Simulation summary

Task: estimate the vdW-DF2 result for ordered GaSe$_{0.375}$S$_{0.625}$ (space group Cm) (remark: doubtful: it includes the strain energy of another functional's geometry).
Answer: alloy formation enthalpy from the P63/mmc parent compounds GaSe and GaS 6.379 meV/atom